Computed values

deposition of one formula unit of solid WSi2 from one WOF4(g) and 5 SiH2I2(g), releasing 2 SiF2(g), SiO(g) and 10 HI(g)
functional: CCSD(T) with measured sublimation enthalpies and rev-vdW-DF2's formation energy of the solid
reaction enthalpy at 298 K: 5.45 eV

reaction Rh(acac)(cod)(g) + 1/2 CH3OH(g) → Rh(s) + cod(g) + Hacac(g) + 1/2 HCHO(g), Hacac: acetylacetone (enol), acac: acetylacetonate, cod: 1,5-cyclooctadiene
functional: CCSD(T) with measured sublimation enthalpies
reaction enthalpy at 298 K: 0.44 eV

the reaction Mo((CH3)3CN)2(N(CH3)2)2(g) + 2 SiH3CH3(g) → MoSi2(s) + 2 (CH3)3CNH2(g) + 2 CH3NCH2(g) + C2H4(g) + 3 H2(g)
functional: ωB97M(2) with measured sublimation enthalpies and rev-vdW-DF2's formation energy of the solid
remark: the same calculation in ωB97M-V missed its lab check
reaction enthalpy at 298 K: 0.27 eV

the reaction Ir(cod)Cp(g) + 33/2 O2(g) → Ir(s) + 13 CO2(g) + 3/2 H2(g) + 7 H2O(g), cod: 1,5-cyclooctadiene
functional: CCSD(T) with measured sublimation enthalpies
reaction enthalpy at 298 K: -72.23 eV

reaction Ti(N(CH3)2)4(g) + 1/3 Si3H8(g) → TiSi(s) + 4 CH3NCH2(g) + 10/3 H2(g)
functional: ωB97M(2) with measured sublimation enthalpies and rev-vdW-DF2's formation energy of the solid
remark: the same calculation in ωB97M-V missed its lab check
reaction enthalpy at 298 K: 3.93 eV

reaction Cu(acac)2(g) + CH3CH2OH(g) → Cu(s) + 2 Hacac(g) + CH3CHO(g), Hacac: acetylacetone (enol), acac: acetylacetonate
functional: ωB97M-V with measured sublimation enthalpies
remark: this method missed its lab check
reaction enthalpy at 298 K: -0.11 eV

TiF4/SiH3CH3 process 5 TiF4 (gas) + 13 SiH3CH3 (gas) -> Ti5Si3 (solid) + 10 SiH2F2 (gas) + 3 H2 (gas) + 13 CH4 (gas)
functional: ωB97M(2) with measured sublimation enthalpies and rev-vdW-DF2's formation energy of the solid
remark: the same calculation in ωB97M-V missed its lab check
reaction enthalpy at 298 K: -9.06 eV

reaction WO2Cl2(g) + 3/11 chd(g) → W(s) + 3/11 CO2(g) + 15/11 CO(g) + 2 HCl(g) + 1/11 H2O(g), chd: 1,3-cyclohexadiene
functional: ωB97M(2) with measured sublimation enthalpies
remark: the same calculation in ωB97M-V missed its lab check
reaction enthalpy at 298 K: 2.58 eV

reaction Ni(acac)2(g) + 3 N2H4(g) → Ni(s) + 6 HCN(g) + 4 CO(g) + 10 H2(g), acac: acetylacetonate
functional: ωB97M(2) with measured sublimation enthalpies
remark: the same calculation in ωB97M-V missed its lab check
reaction enthalpy at 298 K: 9.07 eV